ZrV2N3 (space group P-3m1), (10-10) surface, 5.2 Å film by DFT-PBEsol → surface energy 2.27 J/m2
Re₃Ni(0001) surface (space group P6₃/mmc, #194), 8.7 Å thin film by DFT-PBE → surface energy 2.78 J/m2
monoclinic Li₂SO₄(100) surface, 8.1 Å thin film by SCAN → ionization potential 7.52 eV
CoAg (space group R3̄m, #166) by DFT-PBE → enthalpy of formation 0.43 eV per atom
KRbZrF₆ (space group P3̄m1, #164) by DFT-r2SCAN → volumetric mass density 3.708 g/cc, avg. NN distance rNN 2.193 angstrom, a 6.039 angstrom, c 9.352 angstrom, mean K–neighbor distance (12 nearest neighbors) 2.991 angstrom
rutile (TiO₂), (110)-oriented surface, 12.9 Å thin film by DFT (LDA) → calculated lowest direct band-gap energy E_dir 2.081 eV [experimental value: bulk TiO2 (rutile, P42/mnm): smallest direct gap 3.2 eV]
Mo₂Ta₂S₇Se (space group P3m1, #156) by PBE+D3(BJ) (remark: doubtful) → near-Fermi-level density of states (DOS, window half-width ≈ 0.4 eV) 0.334 states/eV per atom
BiInO₃(100) surface (space group Pnma, #62), 6.1 Å thin film by DFT-PBE → calculated lowest direct band-gap energy E_dir 1.888 eV